DFT results

Calculations on SnBe3Cd16S20 [I-4] with r²SCANh yield a mean atomic volume of 23.5 Å3/atom.